CdZn2As2 (P42/nmc), (100) surface; r2SCAN+rVV10; E_surf 0.62 J/m²
tetragonal LaC2, (110) facet; r2SCAN+rVV10; E_surf 0.83 J/m²
Cu3 Mn1 S5 Zn1 (R3m), (0001) facet; r2SCAN; E_surf 0.52 J/m²
Bi1 Fe2 Gd1 O6 (P21/m), (001) facet; r2SCAN; E_surf 1.10 J/m²
As8 Cd1 In4 Sn2 Zn1 (C2), (20-1) facet; r2SCAN+rVV10; E_surf 0.79 J/m²
InAl2BiSb2 (P3m1), (01-13) surface; r2SCAN+rVV10 (remark: may be polar); E_surf 0.69 J/m²
CaIrO3 (Pnma), (101) surface; r2SCAN; E_surf 1.50 J/m²
BaRh3Ge2 (P6/mmm), (10-11) surface; r2SCAN; E_surf 1.29 J/m²
MgSiN2 (Pna21), (010) surface; r2SCAN; E_surf 2.04 J/m²
Ag2 Au1 Cu1 Li8 Sb4 (I-42m), (110) facet; r2SCAN; E_surf 0.52 J/m²
CaPt2Be2 (I4/mmm), (116) surface; r2SCAN; E_surf 1.43 J/m²
Mo1 N2 Zn1 (P63mc), (20-21) facet; r2SCAN (remark: may be polar); E_surf 2.08 J/m²